Simulation summary

Crystal; Symmetry; System; Functional; Remark; Result
ordered Hf0.5Zr0.5O2; Pc; pair made of a gallium substitutional on hafnium and an oxygen monovacancy, on the O sublattice with 2 Hf and 1 Zr neighbours, average bond length 2.11 Å, total magnetization 1 μB for q = +2 and 0 μB for q = +1; DD-r²SCAN; "the host also self-traps holes; such values missed their lab check"; optical ionization energy (vertical) for hole detrapping from charge +2 2.44 eV
polar orthorhombic ZrO2(111) thin film (space group Pca2_1) with chromium (111) top and bottom electrodes shorted together; -; 6 cation layers in the film, Cr (bcc, Im-3m) strained to the film's in-plane lattice, sharp-interface monodomain model, P defined with respect to cubic fluorite; PBEsol on r²SCAN+rVV10 geometries; "the same calculation in HSE06 missed its lab check; the electrode is strained by up to 6.5%; an electrode reconstructed; sensitive to spin"; "electron Schottky barrier height with polarization pointing away from the interface 0.78 eV; n-type Schottky barrier with polarisation pointing towards the interface 1.11 eV; hole SBH at the interface on the tail side of the polarization vector 3.05 eV; Schottky barrier for holes ΦBp (P toward the contact) 2.72 eV"
MgO; Fm-3m; Al on Mg's site next to Ga on Mg's site, in its lowest form at each charge; DFT-HSE06; not checked against measurements; "P_min (q = 0), lowest principal value of the elastic dipole tensor Pij (P > 0 for expansion) 7.7 eV; middle principal value of the elastic dipole tensor Pij at q = 0 (positive = expands the crystal) 10.1 eV; maximum eigenvalue of the elastic dipole tensor Pij for q = 0 (positive = expansive) 13.3 eV"
Rh at the Σ19 symmetric tilt grain boundary of bcc Mo with boundary plane (116) and tilt axis [1-10]; -; most energetically favourable interstice, solute density of one atom per 0.61 nm²; DFT-r2SCAN; this method missed its lab check; segregation energy from substitutional solution in bulk molybdenum (negative when the solute is bound) -1.62 eV